We ran HSE06 hybrid DFT on tetragonal Ag16BiGa8Al7Te32 (I-4, no. 82) and found that its calculated band gap is 1.41 eV.
When Ag2BeGeSe4 (I-4) is calculated with DD-r2SCANH with spin-orbit coupling, the calculated band gap is 1.78 eV.